| formula | symmetry | system | functional | remark | result |
|---|---|---|---|---|---|
| homogeneous gas-phase protolytic reaction between ZrCl3F and HF producing ZrCl2F2 and HCl | - | - | transition-state theory with Eckart tunneling on ωB97M-V//ωB97X-D3(BJ) | this method missed its lab check on rates | log10 of the high-pressure-limit rate constant (cm³ molecule⁻¹ s⁻¹) at 100 °C -12.8; log10 of the high-pressure-limit rate constant (cm³ molecule⁻¹ s⁻¹) at 200 °C -12.8; log10 of the high-pressure-limit rate constant (cm³ molecule⁻¹ s⁻¹) at 300 °C -12.8; log10 of the high-pressure-limit rate constant (cm³ molecule⁻¹ s⁻¹) at 400 °C -12.8 |
| scandium trialuminide | Pm-3m | L12 structure, P = 8 GPa held constant, [111] uniaxial tension, other stresses relaxed, stress and strain zeroed at the hydrostatic state | DFT-r2SCAN | - | [1-10] lateral strain at a longitudinal tensile strain of 1% -0.2 %; [1-10] lateral strain at a longitudinal tensile strain of 2.5% -0.4 %; [1-10] lateral strain at a longitudinal tensile strain of 5% -0.7 %; [1-10] lateral strain at a longitudinal tensile strain of 7.5% -1.0 %; [1-10] lateral strain at a longitudinal tensile strain of 10% -1.2 %; [1-10] lateral strain at a longitudinal tensile strain of 12.5% -1.4 % |
| SiH3Cl* → SiH2Cl* + H* on Cl-precovered, Si-terminated NiSi2(111) (9.5 Cl/nm²) | - | 1.15 nm² of surface per periodic cell | optB88-vdW//rev-vdW-DF2 | the same calculation in rev-vdW-DF2 missed its lab check on clean surfaces' barriers; the surface itself rearranges; the layer rearranges into a higher form than its reference, and a lower one may exist; it binds differently on the clean surface | change in transition-state energy from the clean surface, with both energies relative to the gas 1.35 eV |
| SiC | P63mc | Cr on Si's site at the Si core of the basal 90° Shockley partial, 4H polytype, Burgers vector 1/3⟨1-100⟩, line along ⟨11-20⟩, glide plane (0001), core structure: glide set, with the double-period reconstruction, one defect per 12.3 Å of line | DFT-r2SCAN | - | d_NN(Cr) at the dislocation core, q = 0 1.91 Å; net atomic charge of Cr at the dislocation core from Löwdin population analysis, charge state 0 0.93 e; Hirshfeld magnetic moment of Cr at the dislocation core in charge state 0 2.08 μB; distance of the lowest-energy site from the dislocation core centre, charge state 0 0.6 Å; excess Voronoi cell volume in the defect-free core at its preferred segregation site (charge state 0) 11.0 % |
| the reaction CH3* → CH2* + H* on Ni/Si-terminated NiSi(111) precovered with 5.2 CH3 per nm² | - | 1.16 nm² cell | harmonic transition-state theory on optB88-vdW//rev-vdW-DF2 | the same calculation in rev-vdW-DF2 missed its lab check on clean surfaces' barriers; the layer rearranges into a higher form than its reference, and a lower one may exist | 300 °C reverse rate constant per site at unit coverages, log10(k/s⁻¹) 9.6 |
| H-terminated Ge(100)-(2×1), one H per dimer atom, after substituting F for 4.7 H per nm² | - | reaction H(surface) + HF(g) → F(surface) + H2(g), simulation cell with a 1.28 nm² cross-section parallel to the surface | RPBE//r2SCAN+rVV10 | r2SCAN+rVV10 missed its lab check on metals | integral reaction energy at this coverage, averaged from zero coverage -0.23 eV; incremental reaction energy, averaged from 3.1 per nm² up to this coverage -0.14 eV |
| amorphous In-Zn oxide (In:Zn = 2:1) | - | O atom (of a hydroxyl; neighbours In at 2.25 Å (which has 5 O), In at 2.29 Å (6 O), In at 2.32 Å (6 O); H at 0.971 Å; 0.97 Å from the defect) at interstitial H (charge +1; as a hydroxyl; nearest metals Zn at 2.4 Å, In at 2.6 Å, Zn at 2.8 Å, In at 2.9 Å and In at 2.9 Å) | r2SCAN with a full core hole | such values missed their lab check; a learned potential made the glass | E_onset(with defect) − E_onset(without defect) for the same atom's O K-edge absorption 2.20 eV; O K-edge XANES centroid shift (same atom, with defect minus without) 1.22 eV |
| hexagonal lanthana | - | pair made of a Zr atom occupying a La lattice site and an Al atom occupying a La lattice site, charge 0, spin 1/2, about Cs symmetry, nucleus: La with 7 O at 2.37 to 2.78 Å, 6.43 Å from the atom with the most spin, mean of 2 alike | DFT-HSE06 | hardly checked against measurements for such a metal; this charge is never the stable one; the isotropic part lacks core polarization | smallest-magnitude principal value of the ¹³⁹La hyperfine tensor 7.61 MHz; lanthanum-139 principal hyperfine constant A_2 (second largest in magnitude) 7.90 MHz; lanthanum-139 principal hyperfine constant A_zz (largest in magnitude) 8.15 MHz |
| amorphous InGaZnO4 surface carrying 6.9 × 10¹⁴ OH/cm² | - | band of the antisymmetric N-C stretch of CH2 bonded to C and N (mixed with the rock of CH3 bonded to C; one mode per cell) at the reacting site before the step O-H* + O-SiH2(NEt2)* → (O)2SiH2* + HNEt2 (earlier: SiH2(NEt2)2 binds at O-H and loses NEt2 as HNEt2), cell covering 1.2 square nanometres | DFT-PBEsol | one small patch, and a learned potential made the glass | average interatomic distance in the bonds that stretch 1.470 Å |
| CuAl2 | I4/mcm | C16 structure | DFT-r2SCAN | - | Bader charge of Al on the site beside 4 Cu and 7 Al 1.04 e; net Bader atomic charge of Cu, site with 2 Cu plus 8 Al nearest neighbors -2.07 e |
| (01-12) InF3 surface | - | ligand transfer F* + SiCl(CH3)3 → Cl* + SiF(CH3)3, which hands Cl to a top In atom (originally bonded to 6 F), simulation cell with a 1.17 nm² cross-section parallel to the surface | ωB97M-V//r2SCAN+rVV10 | r2SCAN+rVV10 missed its lab check on barriers | barrier height measured from the adsorbed state 0.28 eV; transition-state energy relative to the separated reactants -0.18 eV; E_a,rev (from the adsorbed products) 1.12 eV |
| α-cristobalite SiO2(101) with 4.9 F per nm² | - | one impact of a neutral 25 eV Ar atom, incident along the normal, on a line that passes 0.67 Å from F 0.9 Å above the top and 1.21 Å from Si 0.6 Å below the top, slab at 0 K | PBEsol on r2SCAN geometries | not checked against measurements; one trajectory, not a mean | net energy change of the relaxed slab plus any departed species at rest, relative to the pristine slab and the free projectile 3.04 eV |
| clean α-Al2O3(1-102) surface | - | ordered monolayer of the sulfonic acid C12H26O3S (R-SO3H → RSO3* + H*, R = dodecyl, H* on a surface anion), packing density 4.11 molecules/nm², 1 per supercell | rev-vdW-DF2 | this kind of calculation missed its lab check | monolayer thickness (top atom of the uncoated surface to top atom of the molecules, excluding H) 14.0 Å |
| SiF3CH3(ads) → CH3(ads) + SiF3(ads) on mixed-terminated (Co/Si) CoSi2(110) | - | - | RPBE//rev-vdW-DF2 | DFT didn't follow the whole path; the reactant is unbound in this method, so this means little | activation energy from the adsorbed reactant 1.44 eV |
| a-InGaZnO (In:Ga:Zn = 10:1:1) | - | O atom (neighbours Zn at 2.05 Å (which has 4 O), In at 2.21 Å (5 O), In at 2.22 Å (5 O), In at 2.27 Å (5 O); 1.64 Å from the defect) at an O vacancy (charge +2; the missing O was bonded to 2 In and 1 Zn; nearest metals Zn at 1.9 Å, In at 2.2 Å, In at 2.3 Å, In at 3.2 Å and In at 3.5 Å) | LAK on r2SCAN geometries | such values missed their lab check; a learned potential made the glass | oxygen-17 quadrupolar coupling C_Q -1.89 MHz; quadrupole asymmetry parameter η 0.58 |
| an extra Li atom in amorphous W4N | - | relaxed from the largest voids, mean over sites | RPBE on r2SCAN geometries | the same calculation in r2SCAN missed its lab check; a learned potential made the glass; some hops don't start from their lowest state; single hops understate the barrier to diffusion | lowest single-hop migration barrier 1.37 eV; saddle-point energy of the lowest-barrier hop relative to bulk Li 1.61 eV |
| ordered Sc0.125Al0.875N | Cm | Pt atom occupying an Al lattice site, chemically ordered alloy, 2a site, 4 N neighbors, mean bond length 1.91 Å | DD-RSH-CAM | - | lower end of the stable charge-state range -3 e |
| the reaction Rh(EtCp)(cod)* → Rh(cyclo[C(CHCH3)CHCHCHCH])(cod)* + H* on Rh(211) precovered with 1.1 (EtCp) per nm² | - | 1.78 nm² cell, cod: 1,5-cyclooctadiene | RPBE//rev-vdW-DF2 | - | transition-state level on the energy profile, with the gas-phase reactant as zero 2.48 eV; change in transition-state energy from the clean surface, with both energies relative to the gas 1.45 eV |
| wurtzite gallium(III) nitride | P6_3mc | pair made of a Be interstitial and a Mn atom occupying a Ga lattice site, charge +1, spin 5/2, about Cs symmetry, nucleus: Ga with 4 N at 1.91 to 1.96 Å, 3.18 Å from the atom with the most spin, mean of 2 alike | PBEsol on HSE06 geometries | the isotropic part lacks core polarization | isotropic hf interaction constant a of ⁶⁹Ga 12.2 MHz; b(⁶⁹Ga) (axial hf term, A∥ = a + 2b) 0.95 MHz |
| reaction Ru(dmbd)(CO)3(g) + 5 O3(g) → Ru(s) + 9 CO2(g) + 5 H2(g) | - | dmbd: 2,3-dimethylbutadiene | rev-vdW-DF2 | this method missed its lab check, putting depositions too far uphill | electronic reaction energy ΔE_r -36.30 eV; Gibbs free energy change at 200 °C for gaseous reactants and products each at 1 bar -41.54 eV; Gibbs free energy change at 300 °C for gaseous reactants and products each at 1 bar -42.49 eV; Gibbs free energy change at 400 °C for gaseous reactants and products each at 1 bar -43.44 eV |
| (100) HfF4 surface | - | ligand transfer F* + BF2Cl → Cl* + BF3, which hands Cl to a top Hf atom (originally bonded to 6 F), simulation cell with a 1.52 nm² cross-section parallel to the surface | r2SCAN+rVV10 | this method missed its lab check on barriers; a more strongly bound state lies off this path | maximum energy climb along the path through desorption, from any state to a later one 0.48 eV |
| iridium | Fm-3m | Ru-O pair (Ru on Ir's site and O off-centre on a vacant Ir site), supercell of 108 sites, pair distance 4.56 Å, ideal sites 3.85 Å apart, no shared host neighbours, O with 3 neighbouring Ir | DFT-r2SCAN | - | V_rel(pair) − ΣV_rel(isolated defects) 0.0 Å3; largest shift in position of any host atom 0.10 Å; QTAIM atomic charge q(Ru) 0.36 e; nearest Ru–Ir separation 2.68 Å; Ru off-site displacement 0.02 Å; QTAIM atomic charge q(O) -0.79 e |
| Ca/Nb co-substituted HfO2 (monoclinic, P21/c) with cation fractions of 6.25% and 12.5%, respectively | - | stress-free, Hf26Nb4Ca2O64 SQS supercell, one configuration | r2SCAN+rVV10 | not checked against measurements | B_VRH 181 GPa; VRH shear modulus 99 GPa |
| Si(100)-(2×1):H (one H per dimer atom) | - | reaction Si-H* + AlH3(NMe3) → Si-AlH2(NMe3)* + H2 (ligand exchange on a hydrogen-ended surface), calculated in a cell of 1.18 square nanometers | HSE06-D3(BJ)//r2SCAN+rVV10 | its k-points omit Γ, so the gap may be too wide | slab ε_LUMO referenced to the vacuum level (after the step, any evolved gas removed) -2.40 eV |
| isolated W adatom on Ti(0001) under 3% biaxial compressive strain | - | - | transition-state theory on r2SCAN+rVV10 | not checked against measurements; functionals disagree on its spin; the clean slab's structure differs between functionals; the prefactor is assumed, and may be tenfold off; only a scale, as the barrier is under 3 kT | hop frequency per pathway in the easiest direction at 25 °C 2.6e+12 s⁻¹; hop frequency per pathway in the easiest direction at 100 °C 3.9e+12 s⁻¹; hop frequency per pathway in the easiest direction at 250 °C 6.7e+12 s⁻¹; hop frequency per pathway in the easiest direction at 400 °C 9.6e+12 s⁻¹ |
| gaseous GaMe(SMe) | - | name: (methanethiolato)(methyl)gallium | G0W0@ωB97X-D3(BJ)//ωB97X-D3(BJ) | not checked against measurements | binding energy of occupied level 13, counted from the highest, with levels of like energy grouped 24.0 eV; binding energy of occupied level 14, counted from the highest, with levels of like energy grouped 25.9 eV; binding energy of occupied level 15, counted from the highest, with levels of like energy grouped 25.9 eV |
| amorphous Ga-Zn oxide (Ga:Zn = 1:2) | - | O atom (bonded to 1 Ga and 2 Zn at 1.84 to 1.86 Å), defect-free, quenched sample 6 | r2SCAN with semicore states | such values missed their lab check; a learned potential made the glass | oxygen-17 quadrupolar coupling C_Q 3.40 MHz |
| amorphous oxide of In and Ga in the atomic ratio 1:5 | - | Ga atom (bonded to 4 O; to 5 O without the defect; 3.41 Å from the defect) at interstitial H (charge +1; as a hydroxyl; nearest metals Ga at 2.4 Å, Ga at 2.6 Å, Ga at 2.9 Å, Ga at 2.9 Å and In at 3.1 Å) | DFT-r2SCAN | not checked against measurements; a learned potential made the glass; includes a lasting rearrangement of the glass; without the cell's charged background, about 0.2 eV higher per unit of positive charge; with the core hole its sign may differ | ΔE_B(Ga 1s, initial state) with respect to the pristine-film Ga average -0.34 eV; change in the atom's initial-state Ga 1s binding energy on introducing the defect 0.16 eV |
| cubic gallium(III) arsenide | - | Br_{i} migration, path: the lowest for long-range travel, charge +1 | DFT-PBEsol | the same calculation in r2SCAN missed its lab check | lowest principal value of the elastic dipole difference, saddle point minus orientation-averaged ground state (positive = expansive) -0.5 eV; middle principal value of the elastic dipole difference between the transition state and the orientational average of the ground state, positive for expansion 0.3 eV; highest principal value of the activation elastic dipole tensor (saddle point minus orientation-averaged ground state, positive for expansion) 6.7 eV |
| F on O's site in amorphous In-Ga-Zn oxide (In:Ga:Zn = 3:2:1) | - | at an O site originally bonded to Ga at 1.91 Å, In at 2.17 Å, In at 2.21 Å, Zn at 2.24 Å | HISS | a learned potential made the glass; not checked against measurements; one site in one model; one of its charges may have a lower form; includes a lasting rearrangement of the glass | charge-state transition level (-1/+1) under the CBM -0.78 eV |
| reaction chd* → cyclo[CH2CHCHCHCHCH]* + H* on Si/Ti-terminated Ti5Si3(0001) | - | chd: 1,3-cyclohexadiene | optB88-vdW//rev-vdW-DF2 | the same calculation in rev-vdW-DF2 missed its lab check; the program warned about an electronic state | activation energy from the adsorbed reactant 0.79 eV; transition-state level on the energy profile, with the gas-phase reactant as zero -1.64 eV |
| N-adatom 2×2 surface of AlN(0001), covered with H | - | reaction GaCl3(g) + H* → GaCl2* + HCl(g) (exchange with a surface group; the molecule's Cl atom bonds to the surface group's H atom, and the rest of the molecule stays on the surface) at a surface N adatom, cell cross-section 1.00 nm² parallel to the surface | r2SCAN+rVV10 | - | zero-point correction to E_ads before reaction 0.03 eV; ZPE contribution to the overall reaction energy, with reactants and products both at infinite separation -0.13 eV |